Computed values

monoclinic hafnia, (Nᵢ + Nb_Hf) complex, charge 0, at a 3-fold site of O, C1 symmetry by RPBE at r²SCAN's lattice (remark: the structure may be metastable in r2SCAN) -> d(N–O) at the defect 1.479 Å